DFT results

BLYP predicts that LuIr3B2 [P6/mmm, no. 191] has a density of states within about 0.2 eV of the Fermi energy of 0.313 states/eV per atom.
HSE06 gives CaScCu2Ge2 [P-3m1] a density of states within about 0.2 eV of the Fermi energy of 0.334 states/eV per atom.
r²SCAN predicts that Al2In2PAs3 [C2/m, no. 12] has a density of states within about 0.2 eV of the Fermi energy of 0.407 states/eV per atom.
LDA (VWN) gives LaSn2 [P-3m1] (on the lattice of SrSn2) a density of states within about 0.2 eV of the Fermi energy of 1.116 states/eV per atom and a mean Fermi speed of 4.072 10⁵ m/s.
GGA-PBEsol predicts that Y4GaSi3 [Cm, no. 8] has a density of states within about 0.2 eV of the Fermi energy of 0.610 states/eV per atom, a Hill shear modulus of 65.49 GPa, a modulus of elasticity (Hill average) of 158.2 GPa, a Poisson's ratio (Voigt–Reuss–Hill average) of 0.208, an isotropic aggregate V_P of 6.019 km/s and a transverse wave speed c_T in a polycrystalline solid of 3.655 km/s.
r²SCAN gives Ti2V2CN [Imm2] a density of states within about 0.2 eV of the Fermi energy of 0.462 states/eV per atom, a ħω_p (directional average) of 3.223 eV and an orientationally averaged ρλ figure of merit of 16.43 10⁻¹⁶ Ω m².
r²SCAN predicts that ZrVC [P2_1/m, no. 11] has a density of states within about 0.2 eV of the Fermi energy of 0.784 states/eV per atom, a ħω_p (directional average) of 3.040 eV and an orientationally averaged ρλ figure of merit of 14.57 10⁻¹⁶ Ω m².
WC predicts that Sc2Te3 [C2/c] has a density of states within about 0.2 eV of the Fermi energy of 0.041 states/eV per atom.